Calculations on Ti$_3$CuAl$_2$ (space group P4/mmm) with EAM (force field) yield a Hill-averaged shear modulus G$_H$ of 27.52 GPa, a Young's modulus (Voigt–Reuss–Hill average) of 74.17 GPa, an elastic modulus C$_{11}$ of 131.4 GPa, an elastic modulus C$_{12}$ of 46.85 GPa, an elastic modulus C$_{13}$ of 71.67 GPa and an elastic modulus C$_{33}$ of 90.49 GPa.
Calculations on TiHfGe (space group P4/nmm) with GGA-PBEsol yield a Hill-averaged shear modulus G$_H$ of 43.30 GPa, a Young's modulus (Voigt–Reuss–Hill average) of 116.2 GPa, an elastic modulus C$_{11}$ of 142.4 GPa, an elastic modulus C$_{12}$ of 120.1 GPa, an elastic modulus C$_{13}$ of 79.15 GPa and an elastic modulus C$_{33}$ of 278.5 GPa.
With GGA-PBEsol, we obtain for zinc-blende AlAs (space group F-43m) (at 6 GPa) a Hill-averaged shear modulus G$_H$ of 39.09 GPa, a Young's modulus (Voigt–Reuss–Hill average) of 103.4 GPa, an elastic modulus C$_{11}$ of 130.1 GPa, an elastic modulus C$_{12}$ of 80.20 GPa and an elastic modulus C$_{44}$ of 52.86 GPa. Experimentally, AlAs (F-43m) at ambient pressure has a shear modulus of 42.4 GPa and a Young's modulus of 116 GPa. Experimentally, AlAs (zinc blende, F-43m) at ambient pressure has a C44 of 57.2 GPa (300 K). Experimentally, AlAs (zincblende, F-43m) at ambient pressure has a C11 of 119.9 GPa and a C12 of 57.5 GPa.
With PET-MAD-S 1.6 (machine-learned potential), we obtain for Na2LiInBr2Cl4 (space group P1) a Hill-averaged shear modulus G$_H$ of 8.88 GPa, a Young's modulus (Voigt–Reuss–Hill average) of 22.39 GPa, an ω$_{max}$(Γ) of the simulation cell of 270.2 1/cm, a mixing enthalpy with respect to R3 Na$_2$LiInBr$_6$ and R3 Na$_2$LiInCl$_6$ of -1.064 meV/atom, a ν$_{VRH}$ of 0.260 and a polycrystalline longitudinal sound velocity of 3.047 km s⁻¹.
Calculations on YSc3Al2N6 (space group P2/m) with SevenNet-0+D3(BJ) (machine-learned potential) yield a Hill-averaged shear modulus G$_H$ of 119.0 GPa, a Young's modulus (Voigt–Reuss–Hill average) of 304.3 GPa, a ν$_{VRH}$ of 0.279, a polycrystalline longitudinal sound velocity of 9.216 km s⁻¹, a polycrystalline shear wave velocity of 5.103 km s⁻¹ and a Debye temperature (elastic) of 762.0 K.
With MACE-MPA-0 (machine-learned potential), we obtain for Li$_2$CdI$_4$ (space group Cmmm) a Hill-averaged shear modulus G$_H$ of 7.87 GPa, a Young's modulus (Voigt–Reuss–Hill average) of 20.28 GPa, an ω$_{max}$(Γ) of the simulation cell of 251.7 1/cm, a ν$_{VRH}$ of 0.288, a polycrystalline longitudinal sound velocity of 2.401 km s⁻¹ and a polycrystalline shear wave velocity of 1.309 km s⁻¹.
With GGA-PBEsol, we obtain for InGaSSe$_2$ (space group Cc) a Hill-averaged shear modulus G$_H$ of 16.62 GPa, a Young's modulus (Voigt–Reuss–Hill average) of 41.53 GPa, an ω$_{max}$(Γ) of the simulation cell of 369.8 1/cm, a mixing enthalpy with respect to Imm2 Ga$_2$SSe$_2$ and Imm2 In$_2$SSe$_2$ of -2.158 meV/atom, a ν$_{VRH}$ of 0.249 and a polycrystalline longitudinal sound velocity of 3.192 km s⁻¹.
With GGA-PBEsol, we obtain for TaZr$_3$CN$_3$ (space group Pmm2) a Hill-averaged shear modulus G$_H$ of 172.8 GPa, a Young's modulus (Voigt–Reuss–Hill average) of 429.9 GPa, a ν$_{VRH}$ of 0.244, a polycrystalline longitudinal sound velocity of 7.496 km s⁻¹, a polycrystalline shear wave velocity of 4.360 km s⁻¹ and a Debye temperature (elastic) of 635.9 K.
Calculations on Na$_2$YCuI$_5$Br (space group P1) with GGA-PBEsol yield a Hill-averaged shear modulus G$_H$ of 5.04 GPa, a Young's modulus (Voigt–Reuss–Hill average) of 13.35 GPa, a ν$_{VRH}$ of 0.325, a polycrystalline longitudinal sound velocity of 2.136 km s⁻¹ and a polycrystalline shear wave velocity of 1.087 km s⁻¹.
Calculations on Sr$_2$ZnPAs (space group P2$_1$/m) with MACE-MPA-0 (machine-learned potential) yield a Hill-averaged shear modulus G$_H$ of 14.05 GPa, a Young's modulus (Voigt–Reuss–Hill average) of 37.16 GPa, a ν$_{VRH}$ of 0.322, a polycrystalline longitudinal sound velocity of 3.635 km s⁻¹, a polycrystalline shear wave velocity of 1.861 km s⁻¹ and a Debye temperature (elastic) of 203.5 K.
With GGA-PBEsol, we obtain for K$_2$PdO$_3$ (space group C2/m) a Hill-averaged shear modulus G$_H$ of 39.30 GPa, a Young's modulus (Voigt–Reuss–Hill average) of 102.6 GPa, a ν$_{VRH}$ of 0.305, a polycrystalline longitudinal sound velocity of 5.490 km s⁻¹ and a polycrystalline shear wave velocity of 2.907 km s⁻¹.
With MACE-MPA-0 (machine-learned potential), we obtain for Ta2MoWC2 (space group P3m1) a Hill-averaged shear modulus G$_H$ of 105.3 GPa, a Young's modulus (Voigt–Reuss–Hill average) of 279.3 GPa, an elastic modulus C$_{11}$ of 434.5 GPa, an elastic modulus C$_{12}$ of 155.0 GPa, an elastic modulus C$_{13}$ of 188.0 GPa and an elastic modulus C$_{33}$ of 493.9 GPa.
Calculations on Ag$_2$SnS$_2$Te (space group Imm2) with PET-OMat-S (machine-learned potential) yield a Hill-averaged shear modulus G$_H$ of 12.62 GPa, a Young's modulus (Voigt–Reuss–Hill average) of 34.43 GPa, a ν$_{VRH}$ of 0.364, a polycrystalline longitudinal sound velocity of 3.360 km s⁻¹, a polycrystalline shear wave velocity of 1.555 km s⁻¹ and a Debye temperature (elastic) of 171.9 K.
With PET-OMAD-S (machine-learned potential), we obtain for cubic perovskite BaNbO$_3$ (space group Pm$\bar{3}$m) (at 5 GPa) a Hill-averaged shear modulus G$_H$ of 96.90 GPa, a Young's modulus (Voigt–Reuss–Hill average) of 250.1 GPa, an elastic modulus C$_{11}$ of 376.4 GPa, an elastic modulus C$_{12}$ of 110.3 GPa, an elastic modulus C$_{44}$ of 78.20 GPa and a ν$_{VRH}$ of 0.290.
With PET-OMAD-S+D3(BJ) (machine-learned potential), we obtain for Li$_2$HfI$_6$ (space group P$\bar{3}$1m) a Hill-averaged shear modulus G$_H$ of 13.45 GPa, a Young's modulus (Voigt–Reuss–Hill average) of 32.83 GPa, an elastic modulus C$_{11}$ of 42.47 GPa, an elastic modulus C$_{12}$ of 10.17 GPa, an elastic modulus C$_{13}$ of 8.36 GPa and an elastic modulus C$_{33}$ of 38.03 GPa.
Calculations on La$_2$Ru$_4$ZnSi$_3$ (space group P$\bar{4}$m2) with PET-OMat-S (machine-learned potential) yield a Hill-averaged shear modulus G$_H$ of 43.41 GPa, a Young's modulus (Voigt–Reuss–Hill average) of 118.0 GPa, an elastic modulus C$_{11}$ of 196.9 GPa, an elastic modulus C$_{12}$ of 102.2 GPa, an elastic modulus C$_{13}$ of 116.3 GPa and an elastic modulus C$_{33}$ of 188.7 GPa.
Calculations on Ba$_2$Ag$_3$P (space group Pmm2) with PET-OMat-S (machine-learned potential) yield a Hill-averaged shear modulus G$_H$ of 15.59 GPa, a Young's modulus (Voigt–Reuss–Hill average) of 41.34 GPa, a ν$_{VRH}$ of 0.326, a polycrystalline longitudinal sound velocity of 3.168 km s⁻¹, a polycrystalline shear wave velocity of 1.609 km s⁻¹ and a Debye temperature (elastic) of 174.9 K.
With MACE-MPA-0 (machine-learned potential), we obtain for HfPtSn$_2$S$_8$ (space group C2/m) a Hill-averaged shear modulus G$_H$ of 22.06 GPa, a Young's modulus (Voigt–Reuss–Hill average) of 56.09 GPa, a ν$_{VRH}$ of 0.271, a polycrystalline longitudinal sound velocity of 3.675 km s⁻¹, a polycrystalline shear wave velocity of 2.060 km s⁻¹ and a Debye temperature (elastic) of 239.7 K.
Calculations on ordered Cd$_{0.8}$Hg$_{0.2}$Se (space group I$\bar{4}$m2) with GGA-PBEsol yield a Hill-averaged shear modulus G$_H$ of 15.21 GPa, a Young's modulus (Voigt–Reuss–Hill average) of 41.58 GPa, an elastic modulus C$_{11}$ of 77.41 GPa, an elastic modulus C$_{12}$ of 32.49 GPa, an elastic modulus C$_{13}$ of 46.05 GPa and an elastic modulus C$_{33}$ of 62.76 GPa.
Calculations on Au3Pd2 (space group I4/mmm) with GGA-PBEsol yield a Hill-averaged shear modulus G$_H$ of 44.64 GPa, a Young's modulus (Voigt–Reuss–Hill average) of 124.1 GPa, an elastic modulus C$_{11}$ of 251.1 GPa, an elastic modulus C$_{12}$ of 137.1 GPa, an elastic modulus C$_{13}$ of 173.8 GPa and an elastic modulus C$_{33}$ of 218.8 GPa.
With MACE-MPA-0 (machine-learned potential), we obtain for Ca6Te2Se3 (space group C2/m) a Hill-averaged shear modulus G$_H$ of 15.18 GPa, a Young's modulus (Voigt–Reuss–Hill average) of 38.69 GPa, a ν$_{VRH}$ of 0.274, a polycrystalline longitudinal sound velocity of 3.676 km s⁻¹, a polycrystalline shear wave velocity of 2.050 km s⁻¹ and a Debye temperature (elastic) of 217.2 K.
With GGA-PBEsol, we obtain for MgAl$_2$ZrO$_6$ (space group P$\bar{3}$m1) a Hill-averaged shear modulus G$_H$ of 79.93 GPa, a Young's modulus (Voigt–Reuss–Hill average) of 209.1 GPa, an elastic modulus C$_{11}$ of 270.2 GPa, an elastic modulus C$_{12}$ of 117.2 GPa and an elastic modulus C$_{13}$ of 146.1 GPa.
With PET-MAD-S 1.6 (machine-learned potential), we obtain for Pb$_6$SnSe$_7$ (space group R$\bar{3}$m) a Hill-averaged shear modulus G$_H$ of 22.45 GPa, a Young's modulus (Voigt–Reuss–Hill average) of 58.15 GPa, an elastic modulus C$_{11}$ of 76.26 GPa, an elastic modulus C$_{12}$ of 26.94 GPa, an elastic modulus C$_{13}$ of 38.76 GPa and an elastic modulus C$_{33}$ of 64.29 GPa.
Calculations on Ti3RhMnCo (space group I4/mmm) with MACE-MPA-0 (machine-learned potential) yield a Hill-averaged shear modulus G$_H$ of 64.72 GPa, a Young's modulus (Voigt–Reuss–Hill average) of 172.1 GPa, an ω$_{max}$(Γ) of the simulation cell of 297.3 1/cm, a mixing enthalpy with respect to P4/mmm Ti$_3$RhCo$_2$ and P4/mmm Ti$_3$RhMn$_2$ of -22.97 meV/atom, a ν$_{VRH}$ of 0.330 and a polycrystalline longitudinal sound velocity of 5.914 km s⁻¹.